Simulation summary

Task: estimate the r2SCAN on HSE06 geometries result for the Ti_Hf–Li_i center in monoclinic hafnia (charge 0, spin 1/2, about C1 symmetry).
Answer: summed spin population Σρ(Hf) 0.03 electrons, summed spin population Σρ(Li) 0.04 electrons, summed spin population Σρ(O) 0.08 electrons and summed spin population Σρ(Ti) 0.86 electrons